AlBe₂MgAgTe₅ (space group P1) | r²SCAN+rVV10 | calculated least direct gap: 2.62 eV
CuAgB₂Se₄ (space group I4̄), temperature: 900, bands: hse06, carriers: holes, doping: 19 | r²SCAN's bands fitted to HSE06's (with spin-orbit coupling) | band gap of the bands used, in HSE06 with spin-orbit coupling: 2.58 eV